RbFeS2O8 (space group P-3); DD-PBE0 (remark: not the ground state); calculated max. energy gap near EF 4.881 eV; calculated HOMO-LUMO gap 4.881 eV; maximum site-projected spin moment 4.276 Bohr magnetons
Y3Ni2AuIn3 (space group P-62m), (10-10) surface, 19.5 Å film; DFT-r2SCAN (remark: doubtful); average DOS within approximately ±0.2 eV of the Fermi level 0.644 states/eV per atom
antifluorite Mg2C, substitutional Y on the Mg site, 1/32 substitution; DFT-HSE06; calculated HOMO-LUMO gap 0.000 eV
AlB2-type NbB2 (space group P6/mmm), substitutional Ga on the Nb site, x_Ga = 12.5%; PBEsol+SOC; average DOS within approximately ±0.4 eV of the Fermi level 0.380 states/eV per atom
Zn2Ga (space group I4/mmm), substitutional Ge on the Ga site, 1/9 substitution; optPBE-vdW (remark: doubtful: the cells may differ in a second way, such as a distortion that only some of them made, so their differences needn't come from the stated change); average DOS within approximately ±0.4 eV of the Fermi level 0.275 states/eV per atom
Ga6Te5Se (space group Cm), sheet, 1L; rVV10 (remark: doubtful); ionization potential (IP) 5.20 eV
Ba2S (space group P4/nmm), neutral Ba interstitial, 24-atom cell; DFT-HSE06; average DOS within approximately ±0.4 eV of the Fermi level 0.602 states/eV per atom
Ga4AlP3As2 (space group R3m), (11-20) surface, 3.9 Å film; HISS+SOC; calculated minimum vertical band gap 3.037 eV
YAuSi (space group P-6m2), neutral Si vacancy, 36-atom cell, from the pure elements; PET-OMAD-S (machine-learned potential); E_f 2.11 eV
Ti4CoSn (space group P4/mcc), substitutional Cd on the Sn site, 1/4 substitution; DFT-PBEsol; average DOS within approximately ±0.4 eV of the Fermi level 1.369 states/eV per atom
CoCu2Al4 (space group R-3m), (11-20) surface, 5.5 Å film; DFT-r2SCAN; magnetic moment 0.19 μ_B/atom
ThRh2B2C (space group I4/mmm), substitutional N on the B site, 1/10 substitution; DFT-PBEsol; substitution energy 2.13 eV
Zr2Zn2GaAl (space group P-6m2), (11-20) facet, film 8.5 angstroms in thickness; r²SCAN-L; average DOS within approximately ±0.2 eV of the Fermi level 0.568 states/eV per atom
Ru2CoNiAl4 (space group I4/mmm), (100) facet, film 10.4 angstroms in thickness; DFT-r2SCAN; specific surface energy 2.26 J/m2
MnCoSn4 (space group I422), (100) facet, film 12.9 angstroms in thickness; DFT (LDA); average DOS within approximately ±0.2 eV of the Fermi level 0.653 states/eV per atom; spin polarization near the Fermi level -28.46 %; maximum site-projected spin moment 2.869 Bohr magnetons
Pb2SnS3, (100) film, ~8 Å slab cut parallel to {110} of the cubic parent structure, with Hg occupying the outermost Pb sites; DFT-HSE06; conduction band minimum below the vacuum level 4.49 eV
LaPd4AlIn (space group I-4m2); rSCAN (remark: doubtful: it includes the strain energy of another functional's geometry); formation energy from the elements -0.80 eV per atom
Ti4CuZn (space group P4/mmm), (110) facet, film 4.1 angstroms in thickness; DFT-HSE06; average DOS within approximately ±0.2 eV of the Fermi level 0.832 states/eV per atom
hexagonal Cr2N; N12; average DOS within approximately ±0.4 eV of the Fermi level 1.111 states/eV per atom
V2Pd3 (space group I4/mmm); HISS; calculated electronic band gap 0.00 eV
Hf2TaNb3N6 (space group P3m1), neutral Hf vacancy defect (site 1 of 2), periodic cell with 48 atoms; DFT-HSE06; average DOS within approximately ±0.4 eV of the Fermi level 0.196 states/eV per atom
PtSSe (space group C2/m); rVV10; average DOS within approximately ±0.4 eV of the Fermi level 0.207 states/eV per atom
NaLi2Sb (space group Fm-3m), (110) facet, film 21.5 angstroms in thickness; DFT-HSE06; specific surface energy 0.53 J/m2
GdPt2In (space group P6_3/mmc), (10-10) facet, film 3.9 angstroms in thickness; DFT-r2SCAN (remark: doubtful); spin polarization near the Fermi level 9.86 %
ordered In0.25Ga0.75Sb (space group P3m1), neutral Sb vacancy defect (site 4 of 4), periodic cell with 32 atoms; DFT-PBEsol; calculated HOMO-LUMO gap 0.000 eV
Ti2SnPtSe8 (space group C2/m); rev-vdW-DF2; average DOS within approximately ±0.4 eV of the Fermi level 0.310 states/eV per atom
Th3P4-type Zr3N4, substitutional In on the Zr site, 1/12 substitution; DFT-HSE06 (remark: doubtful: it includes the strain energy of another functional's geometry); substitution energy 6.78 eV
BaSrMg2In6 (space group C222); DFT-PBEsol; average DOS within approximately ±0.4 eV of the Fermi level 0.312 states/eV per atom; G_VRH 26.76 GPa; Young's modulus E in the Hill approximation 65.96 GPa; max. Γ phonon freq. (computed cell) 212.6 cm⁻¹; mixing energy relative to SrMgIn3 and BaMgIn3 in the I-4m2 structure 1.895 meV atom⁻¹; Voigt-Reuss-Hill Poisson ratio ν_VRH 0.232
TaNb2N3 (space group Imm2); DFT (LDA); average DOS within approximately ±0.4 eV of the Fermi level 0.145 states/eV per atom
Ba3Ti2InO9 (space group P-3m1), neutral Ba interstitial, 30-atom supercell, referenced to the pure elements; DFT-r2SCAN; E_f 2.25 eV
NaLi2LaP2 (space group P-3m1), (11-20) facet, film 4.3 angstroms in thickness; MS0; conduction band minimum below the vacuum level 2.09 eV
RuSeTe (space group P2_13); DFT-PBEsol; average volume per atom 19.4 Å3/atom